Immm CsS(101) on F-43m InP(110) / r2SCAN+rVV10 / work of separation W_sep 0.523 J/m² / minimum interfacial distance 2.65 angstrom / interface dipole potential -3.64 eV
BiClTe/MoTe2 heterobilayer / r2SCAN+rVV10 / interfacial binding energy (Eb) 14.0 meV/Å^2 / interlayer separation 3.79 angstrom
Si(100)/MgO2H2(0001) interface / r2SCAN+rVV10 / work of separation W_sep 0.241 J/m² / minimum interfacial distance 2.47 angstrom / interface dipole potential 0.595 eV
GaO2H(100) covered by Al(100) / r2SCAN+rVV10 with HSE06 band edges (remark: this method failed a lab check: a barrier's change between two metals on one substrate) / n-type SBH 0.722 eV / p-type SBH 4.80 eV
Fm-3m RbF(100) on Fm-3m SrSe(100) / r2SCAN+rVV10 / work of separation W_sep 0.335 J/m² / minimum interfacial distance 2.52 angstrom / interface dipole potential -2.49 eV
PdTe2(0001)/cubic GeTe(111) interface / r2SCAN+rVV10 (remark: this method failed a lab check: work of separation) / work of separation W_sep 0.625 J/m²
CoSi2 on InAlP2(110) / r2SCAN with HSE06 band edges (remark: this method failed a lab check: a barrier's change between two contacts on one III–V crystal; this method failed a lab check: a barrier's change between two nitrides or other such compounds on Si or Ge) / n-type SBH 1.36 eV / p-type SBH 0.875 eV
Ni(111) coating on HfO2(001) (baddeleyite structure) / r2SCAN+rVV10 with HSE06 band edges / n-type SBH 1.89 eV; vs measured: Ni on HfO2: Schottky barrier for electrons = 3.4 eV (ALD film on (100) Si, internal photoemission)
B6O(01-12)/t-HfO2(100) interface / r2SCAN+rVV10 / work of separation W_sep 2.86 J/m² / minimum interfacial distance 1.44 angstrom / interface dipole potential 1.62 eV
In(110)/RuAl(100) interface / r2SCAN+rVV10 / work of separation W_sep 3.74 J/m² / minimum interfacial distance 2.68 angstrom / contact potential difference (CPD) -0.304 eV
Pnma ScAlO3(100) on Amm2 BaTiO3(010) / r2SCAN+rVV10 / work of separation W_sep 1.65 J/m² / minimum interfacial distance 1.89 angstrom / interface dipole potential 0.555 eV
Sn(100)/YGa2(10-11) interface / r2SCAN+rVV10 / work of separation W_sep 1.38 J/m² / minimum interfacial distance 2.73 angstrom / contact potential difference (CPD) -0.115 eV
TiO2(101) (I4_1/amd)/InAs(110) interface / r2SCAN+rVV10 / work of separation W_sep 0.212 J/m² / minimum interfacial distance 1.85 angstrom / interface dipole potential 0.410 eV
BiCuS2(001) covered by Au(110) / r2SCAN+rVV10 with HSE06 band edges (remark: this method failed a lab check: a barrier's change between two metals on one substrate) / n-type SBH -0.143 eV / p-type SBH 1.35 eV
TaN(10-10) (P-6m2)/orthorhombic perovskite BaTiO3(100) interface / r2SCAN+rVV10 (remark: this method failed a lab check: work of separation) / work of separation W_sep 2.03 J/m²
NdAlO3(11-20)/ZnTe(110) interface / r2SCAN+rVV10 / work of separation W_sep 0.707 J/m² / minimum interfacial distance 1.98 angstrom / interface dipole potential -0.571 eV